Calculated properties

Q: What does r²SCAN give for BaBe2P2 (I4/mmm)?
A: The shear modulus is 50.4 GPa and the Young modulus is 122 GPa.